First-principles data

[r²SCAN+rVV10] atomic H adsorbed on graphite(0001), coverage 0.77 per nm²: surface deformation energy = 1.02 eV, interaction energy of the strained adsorbate and surface in the distortion/interaction analysis = -1.86 eV, dispersion component of the adsorption energy from the nonlocal correlation functional = -0.03 eV, ΔE_ZPE on adsorption = 0.30 eV, highest-frequency harmonic mode of the adsorbate = 2625 cm^-1
[harmonic transition-state theory on r²SCAN+rVV10//rev-vdW-DF2] surface reaction HCl(ads) → Cl(ads) + H(ads) on Ir(111) (remark: the same calculation in rev-vdW-DF2 missed its lab check on barriers): log10 of the forward rate constant in s⁻¹ at 200 °C = 11.9, log10 of the forward rate constant in s⁻¹ at 300 °C = 11.9, log10 of the forward rate constant in s⁻¹ at 400 °C = 11.8, log10 of the reverse rate constant in s⁻¹ at 300 °C, per site at unit coverages = 1.5, log10 of the probability of reaction per surface impingement from the gas at 300 °C = 0.0
[GGA-PBEsol] adsorbed Ag cluster of size n = 6 on Cu(111), lowest form found, unreacted with the surface (remark: the same calculation in r2SCAN+rVV10 missed its lab check; a larger cell may hold a lower, longer shape): average adatom–adatom binding energy per atom of the cluster, isolated-adatom reference (positive = attractive) = 0.24 eV, dissociation energy for loss of one atom as an isolated adatom = 0.40 eV, excess energy per atom relative to the bulk metal = 0.23 eV, average energy per atom needed to remove all atoms of the cluster from the surface to vacuum as free atoms = 2.86 eV, energy cost of dividing into two surface-bound clusters with 4 and 2 atoms = 0.65 eV, energy cost of dividing into two surface-bound clusters with 3 and 3 atoms = 0.75 eV
[ωB97X-D3(BJ)] vapor-phase conversion of TaBr₅ and SiH₂Cl₂ into TaBr₄Cl and SiH₂BrCl by exchange of ligands: length of the reacting Ta–Br bond in the first reactant = 2.46 angstrom, Mayer's bond order for the reacting tantalum-bromine bond in the first-listed reactant = 1.15, Hirshfeld partial charge on the Ta atom of the first reactant = 0.48 e, second reactant's reacting Si–Cl bond length = 2.04 angstrom, Mayer bond order (MBO) of the reactive Si–Cl bond in the second reactant = 1.18, Hirshfeld charge of the silicon atom in the second reactant = 0.35 e
[GGA-PBEsol] C11b molybdenum disilicide, Ni(Mo) (remark: not checked against measurements): relaxation volume ΔV_rel = -2.2 Å³, formation energy sensitivity to equibiaxial tensile strain in the (001) plane, ∂E_form/∂ε = 32 meV/%, strain derivative of the defect formation energy under uniaxial tension along [100] = 12 meV/%
[r²SCAN+rVV10//rev-vdW-DF2] an adlayer of CN on Ru(0001), 1.02 nm² cell (remark: at best metastable in rev-vdW-DF2): mean energy of formation per adspecies at a surface density of 11.8 nm⁻², relative to CH₄(g), NH₃(g) and H₂(g) = 3.09 eV
[RPBE//rev-vdW-DF2] Hf(NH2) adsorbed on Hf/N-terminated HfN(100) (remark: the same calculation in rev-vdW-DF2 missed its lab check): ΔE_f (vs. Hf(s), NH₃(g), H₂(g)) = 0.72 eV
[LC-ωPBE-D3(BJ)/SMD//B3LYP-D4] Si–O bond cleavage in Si(OH)₃-OAl(OH)₂(H₂O) (aluminum silicate cluster model) by OH⁻ in aqueous solution, 3 further explicit waters, etchant at 1 mol/L, associative path (remark: this method missed its lab check; includes the metal's uptake of water; the metal may hold too few waters; forms with a further bridge, which can be much lower, were left out): Gibbs free energy of association of the separated reactants into the reactant complex at 25 °C = -69.3 kJ/mol, Gibbs energy change at 25 °C on going from the separated reactants to transition state 1 (Si-O formation accompanied by 2 H transfers) = 40.3 kJ/mol, ΔG(separated reactants → intermediate adduct) at 25 °C = -7.7 kJ/mol, ΔG of TS2 vs. separated reactants (Si–O cleavage, 25 °C) = -4.1 kJ/mol, free energy of the product complex with respect to the isolated reactants at 25 °C = -43.9 kJ/mol
[PBEsol (partly with r²SCAN force constants) + T-matrix and Boltzmann transport] 3C-silicon carbide in #216, Sr(C), charge +4, no free-carrier scattering, 1e20 defects/cm³ (remark: the same calculation in r2SCAN missed its lab check on dopants that give free carriers; from a small supercell, whose images affect the defect strongly; rough, as an atom is too loosely held to be harmonic): mean inverse phonon lifetime at 2 THz from the defect mass difference alone = 0.67 ns⁻¹, mean inverse phonon lifetime at 3 THz from the defect mass difference alone = 5.0 ns⁻¹, mean inverse phonon lifetime at 4 THz from the defect mass difference alone = 30 ns⁻¹, mean inverse phonon lifetime at 6 THz from the defect mass difference alone = 290 ns⁻¹, mean inverse phonon lifetime at 8 THz from the defect mass difference alone = 85 ns⁻¹, mean inverse phonon lifetime at 12 THz from the defect mass difference alone = 75 ns⁻¹
[HSE06 ΔSCF on r²SCAN+rVV10 geometries] α-cristobalite SiO2(101) with 4.9 single silanols per nm², O atom (in C12H15HfO; bonded to H and Hf; accepting 2 H bonds from O) of the adsorbed product of the step O-Hf(MeCp)2(OMe)* + H2O → O-Hf(MeCp)2(OH)* + MeOH (earlier: Hf(MeCp)2Me(OMe) binds at O-H and loses Me as CH4), coverage 0.61 per nm² (remark: not checked against measurements; the product may have lower forms): O 1s XPS peak shift in binding energy, referenced to O with 2 bonded H neighbours in H₂O vapour = -2.49 eV
[optB88-vdW//rev-vdW-DF2] HCl on the (0001) surface of cobalt (remark: the same calculation in rev-vdW-DF2 missed its lab check): ΔE_ads (negative for stable adsorption) = -0.25 eV
[HSE] Si (silicon), Ga(Si)–Cᵢ center, charge 0, spin 1/2, about C2v symmetry, nucleus: C with 2 Si at 1.82 Å and 1 Ga at 1.92 Å, part of the defect and with the most spin: principal ¹³C hyperfine coupling constant of smallest magnitude = 10.1 MHz, A(¹³C) principal value (second largest in magnitude) = 11.9 MHz, ¹³C hyperfine tensor eigenvalue with the largest absolute value = 171 MHz, core polarisation term of the ¹³C isotropic HFCC = -63.8 MHz
[RPBE] GaN (gallium nitride) in #186, ordered substitutional alloy with Be occupying 1/8 of the Ga sites, wurtzite structure, neutral Ga7BeN8 cell of symmetry P3m1, in tension along [0001], other stresses relaxed (remark: not checked against measurements; earlier instabilities weren't tested; the crystal gives way abruptly): ideal strength in tension (first peak of the true stress vs. strain curve) = 20.4 GPa, engineering strain corresponding to the ideal tensile strength = 8.4 %
[r²SCAN] amorphous InGaZnO4 of low density (5.53 g/cm³), O atom (neighbours In at 2.05 Å (which has 5 O), In at 2.05 Å (4 O), In at 2.19 Å (6 O); 3.08 Å from the defect) at an O vacancy holding one H (charge 0; as H on metal; the missing O was bonded to 2 In and 1 Zn; nearest metals In at 1.9 Å, In at 2.3 Å, Zn at 2.4 Å, In at 3.2 Å and Zn at 3.3 Å) (remark: not checked against measurements; a learned potential made the glass; this form is never the stable one in HSE06): ¹⁷O isotropic hyperfine coupling constant = -34.9 MHz, ¹⁷O hyperfine coupling A_xx (smallest-magnitude principal value) = -18.5 MHz, ¹⁷O hyperfine tensor eigenvalue of second-largest magnitude = -19.6 MHz, ¹⁷O hyperfine coupling A_zz (largest-magnitude principal value) = -66.6 MHz
[r²SCAN] amorphous multicomponent oxide with In, Ga and Zn cations in a mole ratio of 2:2:1, Ga atom (neighbours O at 1.80, 1.81, 1.93 and 1.99 Å; nearest metal Zn at 2.96 Å; 2.63 Å from the defect) at interstitial H (charge +1; as a hydroxyl; nearest metals In at 2.6 Å, Ga at 2.6 Å, In at 2.7 Å, Ga at 2.7 Å and Ga at 3.0 Å) (remark: not checked against measurements; a learned potential made the glass; without the cell's charged background, about 0.2 eV higher per unit of positive charge; with the core hole its sign may differ): initial-state gallium 1s core-electron binding energy minus its mean value in the film without defects = 0.93 eV, Ga 1s binding energy shift without final-state effects, relative to the same atom in the absence of the defect = 0.69 eV
[r²SCAN+rVV10] Mo3 cluster on freestanding monolayer MoS₂ with one in 16 top S atoms missing, lowest flat-lying form (remark: the flat form isn't level): min. d(Mo–Mo), intracluster = 2.09 angstrom, closest contact with a surface S atom = 2.43 angstrom, Σq_Bader over the cluster atoms = 1.17 e, Hirshfeld-partitioned net spin moment on the supported cluster = 1.7 μ_B, cluster–support adhesion energy, E_adh (gas-phase cluster fixed in the adsorbed geometry as reference, positive for binding) = 6.45 eV
[r²SCAN+rVV10] AlN (wurtzite), Sc content 33.3% of cation sites, (0001) film at 0% biaxial strain, one quasi-random Al32Sc16N48 cell, lowest unconstrained path found for polarization reversal in 48 formula units (remark: not checked against measurements): ferroelectric switching energy barrier = 61.9 meV per formula unit
[HSE] HfWSi in Pnma, r2SCAN structure, axes b < a < c: mean Fermi velocity v_F = 5.31 ×10⁵ m/s
[HSE06 ΔSCF on r²SCAN+rVV10 geometries] NH₂/NH-terminated β-Si₃N₄(0001) with 6.0 NH₂ nm⁻² and 6.0 NH nm⁻², C atom (in C4H14N3Ti; bonded to 3 H and N; one of 4 alike) of the adsorbed product of the step N-Ti(NMe2)3* + NH3 → N-Ti(NH2)(NMe2)2* + HNMe2 (earlier: Ti(NMe2)4 binds at N-H and loses NMe2 as HNMe2), coverage 0.67 per nm² (remark: not checked against measurements; the product may have lower forms): ΔBE(C 1s) vs. C bonded to 3 H and N in Ti(NMe2)4(g) = -1.07 eV
[r²SCAN] amorphous Ga-Zn oxide (Ga:Zn = 1:5), O atom (bonded to 4 Zn; 3.80 Å from the defect) at interstitial H (charge +1; as a hydroxyl; nearest metals Ga at 2.3 Å, Zn at 2.6 Å, Ga at 2.7 Å, Zn at 2.9 Å and Zn at 3.1 Å) (remark: not checked against measurements; a learned potential made the glass; without the cell's charged background, about 0.2 eV higher per unit of positive charge; with the core hole its sign may differ): initial-state oxygen 1s core-electron binding energy minus its mean value in the film without defects = 0.13 eV, O 1s binding energy shift without final-state effects, relative to the same atom in the absence of the defect = 0.67 eV
[r²SCAN + Boltzmann transport with a constant mean free path] Sc₃Rh₅B₂ (scandium rhodium boride) in #127, r2SCAN structure (remark: not checked against measurements): transverse ordinary magnetoresistance Δρ/ρ_0 (three-axis mean, B × mean free path = 100 T·nm) = 3.2 %, transverse ordinary magnetoresistance Δρ/ρ_0 (three-axis mean, B × mean free path = 1000 T·nm) = 65 %, orbital LMR at B × MFP = 100 T nm (mean of three axes) = 1.8 %, orbital LMR at B × MFP = 1000 T nm (mean of three axes) = 34 %
[HSE06 on r²SCAN geometries] a-GaZnO (Ga:Zn = 2:1), Ga atom (neighbours O at 1.84, 1.85 and 1.88 Å; nearest metal Ga at 2.88 Å; 1.62 Å from the defect) with the most spin in its sphere at an O vacancy (charge +1; the missing O was bonded to 2 Ga and 1 Zn; nearest metals Ga at 1.6 Å, Zn at 2.0 Å, Ga at 2.5 Å, Zn at 2.9 Å and Ga at 3.1 Å) (remark: a learned potential made the glass; this form is never the stable one in HSE06): s-channel spin population in the atom's projector augmented-wave sphere = 0.132 electrons, p-electron spin moment of the atom within its PAW sphere = 0.129 electrons, on-site d spin population (PAW sphere) = 0.007 electrons
[r²SCAN] ordered Hf₀.₅Zr₀.₅O₂ in #7, V(O)–V(O) center, polar orthorhombic phase, Hf and Zr in alternate (001) planes, charge -2, on the O site with 2 Hf at 2.04 to 2.13 Å and 1 Zr at 2.17 Å and the O site with 2 Hf at 2.13 to 2.25 Å and 2 Zr at 2.13 to 2.26 Å (remark: the vacancy's electrons may be shared out unevenly): O Bader charge (one atom, 2.9 Å from the defect center) = -1.37 e, Hf Bader charge (one atom, 2.9 Å from the defect center) = 2.30 e, O Bader charge (one atom, 3.1 Å from the defect center) = -1.37 e, Zr Bader charge (one atom, 3.2 Å from the defect center) = 2.39 e, Hf Bader charge (one atom, 3.2 Å from the defect center) = 2.11 e, O Bader charge (one atom, 3.3 Å from the defect center) = -1.34 e
[DFT-LDA] vacancy-compensated Gd-doped Pca2₁ ZrO₂, Gd on 6.25% of cation sites and vacancies on 1.56% of O sites, (001) film at +1% biaxial strain, one quasi-random Zr30Gd2O63 cell, uniform polarization reversal with the polar and spacer layers swapping roles (remark: not checked against measurements): ferroelectric switching energy barrier = 20.8 meV per formula unit, energy of the polarization-reversed state with respect to the starting state, for a fixed dopant arrangement = 5.3 meV per formula unit, c-axis spontaneous polarization, half the polarization change on switching = 47.0 μC/cm²